Calculated properties

## Pb$_{3}$MgTe$_{2}$I$_{4}$ [P$\bar{3}$m1, #164]
DFT-HSE06 results
theoretical band gap: 1.66 eV